Simulation summary

Cs2K2P2O7 (Cm); r2SCAN meta-GGA; E_form -2.4 eV atom⁻¹